Computed values

1. a-Si0.69La0.18Zr0.13O0.622N0.859: r2SCAN (remark: a learned potential made the glass) static k value 13.1
2. a-(SiO2)0.746(Al2O3)0.254: a learned potential density 2.397 g/cc, atomic number density 71.61 atoms/nm³, average coordination number of the cations 4.086
3. a-SiO1.607N0.262: r2SCAN with HSE06's shift (remark: a learned potential made the glass) computed Tauc band gap 6.42 eV, RI at 633 nm 1.555
4. a-Si70N30 (at.%, ρ = 2.320 g/cm³): r2SCAN with HSE06's shift (remark: a learned potential made the glass; this method failed a lab check: refractive index) RI at 633 nm 3.428
5. W45Al28B27 amorphous alloy: r2SCAN (remark: a learned potential made the glass) density 11.73 g/cc, average coordination number Z 11.6, average nearest-neighbor bond length 2.639 Å, ΔE_f 0.0650 eV/atom
6. a-(ZrO2)0.57(TiO2)0.43: r2SCAN (remark: a learned potential made the glass) static k value 31.7
7. a-Si10C90 (at.%, ρ = 3.299 g/cm³): r2SCAN with HSE06's shift (remark: a learned potential made the glass; this method failed a lab check: refractive index) RI at 633 nm 2.884
8. amorphous Fe57B23Co20: r2SCAN (remark: a learned potential made the glass) density 7.529 g/cc, average coordination number Z 12.2, average nearest-neighbor bond length 2.444 Å, ΔE_f 0.00451 eV/atom
9. amorphous Zn52Ga28W20 oxide: r2SCAN with HSE06's shift (remark: a learned potential made the glass) RI at 633 nm 1.953
10. amorphous Sb22Ge15S50Te13: r2SCAN with HSE06's shift (remark: a learned potential made the glass) RI at 1550 nm 2.811
11. a-(HfO2)0.684(Al2O3)0.316: r2SCAN (remark: a learned potential made the glass) static k value 14.8
12. a-Si49N51 (at.%, ρ = 2.551 g/cm³): r2SCAN (remark: a learned potential made the glass) static k value 8.99
13. a-Si0.72La0.28O1.471N0.26: r2SCAN+rVV10 (remark: a learned potential made the glass) density 3.765 g/cc, elastic modulus 81.6 GPa, average coordination number of the cations 4.81, average nearest-neighbor bond length 2.009 Å, ΔE_f -2.90 eV/atom
14. amorphous Zn72Ga21Si7 oxide: r2SCAN+rVV10 (remark: a learned potential made the glass) density 5.113 g/cc, elastic modulus 90.5 GPa, average coordination number of the cations 4.15, average nearest-neighbor bond length 1.937 Å, ΔE_f -1.79 eV/atom
15. 18.3Ta2O5·36.7TiO2·20.1SiO2·24.9TeO2 glass: r2SCAN (remark: a learned potential made the glass) static k value 17.3
16. a-Si0.49Y0.3Al0.21O1.023N0.481: r2SCAN+rVV10 (remark: a learned potential made the glass) density 3.659 g/cc, elastic modulus 128 GPa, average coordination number of the cations 4.78, average nearest-neighbor bond length 1.974 Å, ΔE_f -2.64 eV/atom